Compound	Space group	System	Method	Remark	Result	measured
InFeF6	P-1	-	SevenNet-l3i5 (machine-learned potential)	-	bulk modulus B$_{0}$ 16 GPa	-
MoZr$_{5}$Si$_{4}$	No. 83	-	DFT-PBEsol	without LO-TO splitting	top zone-centre optical mode 432 1/cm	-
BiSbSTe$_{2}$	No. 8	-	rVV10	doubtful: the gap is so narrow that the bands may be inverted	electron effective mass 0.16 mₑ	-
CsAuF5	C2/m	-	PET-MAD-S 1.6 (machine-learned potential)	-	formation energy -1.82 eV per atom	-
PbTe	No. 194	-	HSE03	-	calculated band-gap energy 0.31 eV	PbTe (cubic, Fm-3m): band gap 0.31 eV (298 K)
Pd$_{2}$GeO$_{6}$	No. 12	-	ωB97X	-	calculated direct band gap 7.994 eV	-
NiCuRu$_{2}$	No. 25	-	DFT-HSE06	-	near-Fermi-level density of states (DOS, window half-width ≈ 0.2 eV) 0.685 states/eV per atom; Fermi-surface average of v$_{F}$ 4.415 10⁵ m/s	-
RhZrLiSi	No. 216	-	BEEF-vdW	-	formation energy -0.76 eV per atom	-
ordered In$_{0.5}$Ga$_{0.25}$Al$_{0.25}$Sb	No. 25	-	evGW0@r²SCAN	-	calculated direct band gap 0.799 eV	-
B$_{3}$N$_{2}$P	No. 119	at p = 6 GPa	PET-MAD-S 1.6 (machine-learned potential)	-	softest optical mode frequency at q = 0 (negative if unstable) 377.3 1/cm	-
Co3RhFe2Ga2	Fmmm	-	DFT-HSE06	-	net magnetization 1.36 μ_B/atom	-
TiAs	No. 187	-3% (0001) biaxial strain	DFT-r2SCAN	-	volume 16.9 Å³/atom	-
MgGaNiRu	No. 47	-	DFT-r2SCAN	-	formation energy -0.27 eV per atom	-
TlRb$_{2}$CsCl$_{6}$	No. 146	-	DFT-HSE06	-	calculated direct band gap 4.037 eV; G$_{Hill}$ 4.67 GPa; VRH-averaged elastic modulus E 12.56 GPa; c$_{11}$ 22.51 GPa; c$_{12}$ 13.46 GPa; c$_{13}$ 10.36 GPa	-
B3P2Sb	P3m1	+0.75% biaxial strain in the (0001) plane	revTPSS	-	volume 13.9 Å³/atom	-
Ga$_{2}$AlZn$_{3}$Ir$_{6}$	No. 71	-	SevenNet-l3i5 (machine-learned potential)	-	formation energy -0.43 eV per atom	-